CsNaAsCl6 (P312) / r2SCAN+rVV10 / formation energy: -1.37 eV per atom
Ba2GdAlTe5 (P-1) / r2SCAN+rVV10 / formation energy: -1.59 eV per atom
Ca3Pt2P4 (C2/m) / r2SCAN / formation energy: -1.16 eV per atom
La2Rh2Ga (C2/c) / r2SCAN / formation energy: -0.85 eV per atom
Ca2Au4Zn3In (P-4m2) / r2SCAN / formation energy: -0.53 eV per atom
Cu2P3O9 (C2/m) / r2SCAN+U / formation energy: -1.94 eV per atom
LiMnUS4 (Imma) / r2SCAN / formation energy: -1.44 eV per atom
Al(NH3)3Cl3 (P-1) / r2SCAN+rVV10 / formation energy: -0.90 eV per atom; vs experimental value: Al(NH3)3Cl3 (phase not stated): formation enthalpy = -283 kcal/mol (298 K)